Compound  Method  Minimum adsorbate–surface Hf–N distance [Å]  Minimum Hf-Hf bond length between adsorbate and surface [Å]  Minimum adsorbate–surface C–Hf distance [Å]  Minimum adsorbate–surface H–Hf distance [Å]  Minimum adsorbate–surface N–Hf distance [Å]  Longest Hf–C bond in the adsorbed species [Å]
HfH(cyclo[CCHCHCHCH])(NH) adsorbed on Hf/N-terminated HfN(100)  rev-vdW-DF2  2.17  3.06  2.31  2.04  2.16  2.56